Calculations on polar orthorhombic (Pca2_1) Hf0.5Zr0.5O2, Sr on 3.12% of cation sites, compensating O vacancies on 1.56% of O sites, uncompensated O vacancies on 3.12% of O sites (fully relaxed Zr16Hf15SrO61 supercell, one special quasi-random structure) with DFT-LDA (remark: not checked against measurements) yield a mean strain-clamped static permittivity, electronic plus ionic of 24.1, a one third of the trace of the optical dielectric tensor of 5.85, a clamped static relative permittivity along a (long axis) of 21.5, an ε22^S (static) of 25.7 and an εc at fixed strain (static, polar axis) of 25.2.